DFT results

According to B3LYP, Ca2VN3 (space group C2/c, #15) (pressure: 4 GPa) has a calculated direct gap Eg,dir of 3.342 eV.